Simulation summary

* KInS2 (C2/c): PBE lattice constant a 11.203 Å, lattice constant b 11.199 Å, lattice constant c 15.296 Å, cell angle β 101.28 degrees